Calculated properties

Crystal & Space group & Method & ΔHf [eV atom⁻¹] \\
\hline
YSc₄Mg₂ & Cmmm, orthorhombic & r2SCAN meta-GGA & 0.06 \\